When MgCdTe2 in Amm2 is calculated with r2SCAN+rVV10, the heat of formation is -0.7 eV/atom.